ruthenium at the Σ5 (210)[001] symmetric tilt grain boundary in fcc iridium, solute swapped for an Ir atom 2.8 Å from the plane of the boundary, one per 0.83 nm² of boundary area; DFT (r2SCAN) (remark: this method missed its lab check); segregation energy from a substitutional site in bulk Ir (negative if bound) -0.01 eV
phosphorus at the coincidence-lattice interface of iridium (111) with the nitrogen-terminated (0001) face of WC-type TaN, substituting at the Ir site of greatest compression, areal density one solute per 1.02 nm², 16:13 cell matching, rotation angle 13.9°, TaN in-plane strains of 2.7% and 2.7%; DFT (r2SCAN) (remark: not checked against measurements; an idealized interface, with no sites tried inside the TaN); segregation energy from a substitutional site in bulk Ir (negative if bound) -1.55 eV